First-principles data

compound, space group, theory, nearest-neighbour Zr–Ir distance [Å], nearest-neighbour Zr–As distance [Å]
hexagonal IrZr6As2, "P-62m, no. 189", r²SCAN, 2.66, 2.86